DFT results

We ran r2SCAN on In12(PClF5)(PF6)11 [Cm] and found that its cell volume per atom is 15.2 Å^3/atom.

When TcAg8Ge7Si8P24 [Cm] is calculated with r2SCAN, the cell volume per atom is 20.0 Å^3/atom.

When a (011)-oriented Sc2Nb3Si3 surface [Cmcm] is calculated with r2SCAN, the E_surf is 2.09 J m-2.

When Sr3MnTi2O9 [P4/mmm] is calculated with r2SCAN, the magnetic moment per atom is 0.00 μ_B/atom.

When YAu4Si2 [Cmmm] is calculated with r2SCAN, the heat of formation is -0.47 eV atom⁻¹.

We ran the study of doping limits (r²SCAN+rVV10, against HSE06's band edges) on Ag2HgGeSe3S [Cm] and found that its n-type doping limit below the CBM is 0.01 eV and its p-type doping limit above the VBM is 0.26 eV.

We ran r2SCAN on FeGaSi [I4mm] and found that its largest site-resolved magnetic moment is 1.44 μB, its saturation magnetization is 0.00 T, its Fermi-level spin polarization magnitude is 0.00 % and its energy of the lowest non-ferromagnetic order relative to the ferromagnetic state is -13 meV per magnetic atom.

When CoNi2 [Immm] is calculated with r2SCAN, the cell volume per atom is 10.6 Å^3/atom.

When a (01-15)-oriented Ti3TaC2 surface [R-3m] is calculated with r2SCAN, the E_surf is 2.34 J m-2.

When neutral v_O in orthorhombic SrNbO3 is calculated with r²SCAN with the RPA's correction, the formation energy of a neutral vacancy of the highest-electronegativity element, including the random phase approximation correction is 6.48 eV.

We ran r2SCAN on Zr6NiGa2 [P-62m] and found that its shear modulus G is 56 GPa and its Young's modulus of elasticity is 143 GPa.

We ran r²SCAN, without spin-orbit coupling, over all directions on ZnBe2Te3 [Cc] and found that its m_e* is 0.41 mₑ.

We ran r²SCAN+rVV10 on LiSbF4 [P2_1/c] and found that its mass density is 3.94 g cm⁻³, its decomposition energy ΔE_d (compound minus competing phases) is 28 meV/atom and its E_coh is 4.02 eV atom⁻¹.

When Ti8O13 [R-3] (element: O) is calculated with r²SCAN+U, the surface V_O formation energy is 4.71 eV.

We ran r2SCAN on the (10-12) surface of Th5Pb3 [P63/mcm] and found that its electron work function is 3.57 eV.

When ordered BeCd0.875Zn0.125Sn2P4 [P-4] is calculated with r²SCANh, the theoretical band gap is 1.72 eV.